intermetallic Ti2Co3NiAl6 (I4mm)
functional: PBEsol
longitudinal speed of sound in a polycrystal: 7.236 km/s
transverse speed of sound in a polycrystal: 4.158 km/s
elastic Debye temperature: 587.5 K